When ordered In$_{0.5}$GaAl$_{0.5}$O$_3$ (R3) ((0001) plane strained biaxially by -2.4%) is calculated with SevenNet-0 (machine-learned potential), the volume is 10.2 Å³/atom.